DFT results

With optB88-vdW//rev-vdW-DF2, we obtain for RhOCp adsorbed on Rh(211) (remark: the same calculation in rev-vdW-DF2 missed its lab check; a bond is so stretched that an adsorbate may be little more than its pieces) a formation energy (against Rh(s), CH4(g), H2O(g) and H2(g)) of 3.92 eV.
Calculations on Co(CH3CH(CH2)NC(CH3)NCH(CH3)CH3)(iPr-amd) adsorbed on Co(0001) (iPr-amd: N,N'-diisopropylacetamidinate) with optB88-vdW//rev-vdW-DF2 (remark: the same calculation in rev-vdW-DF2 missed its lab check) yield a formation energy (against Co(s), CH4(g), NH3(g) and H2(g)) of 11.80 eV.
Calculations on SiCl3 adsorbed on the Mo (111) facet with RPBE//rev-vdW-DF2 (remark: the same calculation in rev-vdW-DF2 missed its lab check; some starts fell apart, so it may be short-lived) yield a formation energy (against HCl(g), SiH4(g) and H2(g)) of -3.78 eV.
Calculations on PF2O adsorbed on the Ru (0001) facet with RPBE//rev-vdW-DF2 (remark: the same calculation in rev-vdW-DF2 missed its lab check) yield a formation energy (against H2O(g), PH3(g), HF(g) and H2(g)) of -1.99 eV.
Calculations on adsorbed IrO(acac) on the iridium (111) surface (acac: acetylacetonate) with RPBE//rev-vdW-DF2 (remark: the same calculation in rev-vdW-DF2 missed its lab check) yield a formation energy (against Ir(s), CH4(g), H2O(g) and H2(g)) of 8.10 eV.
With PBEsol, we obtain for a vacant surface lattice site on (111)-oriented fcc Cu (supercell enlarged to 150 sites, unreconstructed) (remark: not checked against measurements) a formation energy (against the bulk) of 0.94 eV.
Calculations on missing O atom near the interface of a SiO2 film on Si(110) (3.5 Å deep in amorphous SiO2 measured from interface 1, site bonded to 2 Si atoms, Fermi level at the VBM of Si, O2 molecules as reservoir) with HISS (remark: one site in one model; not checked against measurements) yield a formation energy (charge +1) of 7.66 eV and a formation energy (charge 0) of 6.08 eV.
With HSE06, we obtain for one N atom replacing one O atom in amorphous In-Zn oxide (In:Zn atomic ratio 1:3) (site: O, original neighbors: Zn 1.97 Å, Zn 1.99 Å, Zn 2.06 Å, In 2.22 Å, Fermi level: CBM, reference states: ½N2 and ½O2) (remark: a learned potential made the glass; not checked against measurements, and a related check on crystals missed; a single hole may be bound too weakly; one site in one model) a formation energy (charge 0) of 4.75 eV.
Calculations on Ni(CH2CHCH2) on a NiSi(010) surface terminated by both Ni and Si atoms (indexed with b < a < c) with optB88-vdW//rev-vdW-DF2 (remark: the same calculation in rev-vdW-DF2 missed its lab check) yield a formation energy (against Ni(s), CH4(g) and H2(g)) of 1.24 eV.
Calculations on the SiBrCl adsorbate on (021)-oriented C49 TiSi2 terminated by its Si plane (lattice constants a < c < b) with optB88-vdW//rev-vdW-DF2 (remark: the same calculation in rev-vdW-DF2 missed its lab check; some starts fell apart, so it may be short-lived) yield a formation energy (against HCl(g), SiH4(g), HBr(g) and H2(g)) of -2.37 eV.
Calculations on O_i in a-In-Ga-Zn-O (In:Ga:Zn = 5:1:6) (at a site where it rests at charge 0 as a peroxide ion, with O bonded to Zn at 2.05 Å, Zn at 2.16 Å, In at 2.22 Å, and O bonded to Zn at 1.94 Å, Zn at 2.24 Å, In at 2.32 Å, Zn at 2.46 Å, Fermi level at the conduction band minimum, against ½O2) with DD-PBE0 (remark: a learned potential made the glass; not checked against measurements, and a related check on crystals missed; a single hole may be bound too weakly; one site in one model) yield a formation energy (charge -1) of 0.46 eV.
Calculations on one Cl atom replacing one O atom in amorphous In-Zn oxide (In:Zn atomic ratio 1:5) (site: O, original neighbors: Zn 1.96 Å, Zn 1.98 Å, Zn 2.00 Å, In 2.23 Å, Fermi level: CBM, reference states: ½Cl2 and ½O2) with HISS (remark: a learned potential made the glass; not checked against measurements; one site in one model; includes a lasting rearrangement of the glass) yield a formation energy (charge -1) of 4.54 eV.